When cubic Cu2HfIn (space group Fm-3m, #225) is calculated with DFT-r2SCAN, the interband ε2 averaged over 800–2500 nm is 9.2.

When rhombohedral Ba2RhPtGa6 (space group R-3m, #166) is calculated with DFT-r2SCAN, the interband ε2 averaged over 800–2500 nm is 34.

We ran DFT-r2SCAN on monoclinic MgCuAu4 (space group C2/m, #12) and found that its interband ε2 averaged over 800–2500 nm is 26.

We ran DFT-r2SCAN on tetragonal Ti2Co2Ir2ZnIn (space group P-4m2, #115) and found that its interband ε2 averaged over 800–2500 nm is 24.

We ran r2SCAN+rVV10 on tetragonal EuOI (europium(III) oxyiodide) (space group P4/nmm, #129) and found that its interband ε2 averaged over 800–2500 nm is 2.8.

We ran DFT-r2SCAN on tetragonal Rh4ZnAl3 (space group I4/mmm, #139) and found that its interband ε2 averaged over 800–2500 nm is 19.

We ran DFT-r2SCAN on orthorhombic Dy3Rh3Ga8 (space group Immm, #71) and found that its interband ε2 averaged over 800–2500 nm is 34.

We ran DFT-r2SCAN on orthorhombic RhGa2 (space group Pnma, #62) and found that its interband ε2 averaged over 800–2500 nm is 13.

When tetragonal Mg2HfPt9 (space group P4/mmm, #123) is calculated with DFT-r2SCAN, the interband ε2 averaged over 800–2500 nm is 30.

When orthorhombic Ti2Rh5Ir (space group Amm2, #38) is calculated with DFT-r2SCAN, the interband ε2 averaged over 800–2500 nm is 40.

When tetragonal Ca2La2Co (space group P4/mmm, #123) is calculated with DFT-r2SCAN, the interband ε2 averaged over 800–2500 nm is 34.

We ran DFT-r2SCAN on perovskite LiNiH3 and found that its interband ε2 averaged over 800–2500 nm is 7.4.

When monoclinic Ge5Se6 (space group C2/m, #12) is calculated with DFT-r2SCAN, the interband ε2 averaged over 800–2500 nm is 16.

We ran DFT-r2SCAN on Sc2IrGa6 (space group Cmmm) and found that its interband ε2 averaged over 800–2500 nm is 35.

We ran DFT-r2SCAN on tetragonal SrTiPt (space group P4/nmm, #129) and found that its interband ε2 averaged over 800–2500 nm is 13.

We ran DFT-r2SCAN on Zr3IrPdAuZn3 (space group P-6) and found that its interband ε2 averaged over 800–2500 nm is 42.

When monoclinic Sc8As4S3 (space group C2/m, #12) is calculated with DFT-r2SCAN, the interband ε2 averaged over 800–2500 nm is 18.

We ran DFT-r2SCAN on tetragonal BaPdSn3 (space group I4mm, #107) and found that its interband ε2 averaged over 800–2500 nm is 27.

When orthorhombic BaIn2 (space group Imma, #74) is calculated with DFT-r2SCAN, the interband ε2 averaged over 800–2500 nm is 25.

We ran DFT-r2SCAN on hexagonal Cu2ZrIn (space group P6_3/mmc, #194) and found that its interband ε2 averaged over 800–2500 nm is 19.

We ran DFT-r2SCAN on tetragonal ZrCu2Al2 (space group I4/mmm, #139) and found that its interband ε2 averaged over 800–2500 nm is 28.

We ran DFT-r2SCAN on monoclinic Y3Cu2Sn4 (space group C2/m, #12) and found that its interband ε2 averaged over 800–2500 nm is 25.

We ran r2SCAN+rVV10 on rhombohedral SrLaTe2 (space group R-3m, #166) and found that its interband ε2 averaged over 800–2500 nm is 3.2.

When hexagonal MgRhGa (space group P-62m, #189) is calculated with DFT-r2SCAN, the interband ε2 averaged over 800–2500 nm is 43.

When Pd2CuAgAu4 (space group P4/mmm) is calculated with DFT-r2SCAN, the interband ε2 averaged over 800–2500 nm is 13.

We ran DFT-r2SCAN on monoclinic SrRuSi2 (space group P2_1/m, #11) and found that its interband ε2 averaged over 800–2500 nm is 19.

We ran DFT-r2SCAN on Ti2CuGe2 (space group C2/m) and found that its interband ε2 averaged over 800–2500 nm is 31.

When tetragonal MnFe2PtN (space group P4/mmm, #123) is calculated with DFT-r2SCAN, the interband ε2 averaged over 800–2500 nm is 27.

When monoclinic Sr2Ga2Ge (space group C2/m, #12) is calculated with DFT-r2SCAN, the interband ε2 averaged over 800–2500 nm is 19.

We ran DFT-r2SCAN on tetragonal Zr5CoZn4 (space group P4/mmm, #123) and found that its interband ε2 averaged over 800–2500 nm is 33.

We ran DFT-r2SCAN on monoclinic Sr2Tc2Ge2N (space group C2/m, #12) and found that its interband ε2 averaged over 800–2500 nm is 18.

We ran DFT-r2SCAN on YPdSn3 (space group Cmmm) and found that its interband ε2 averaged over 800–2500 nm is 29.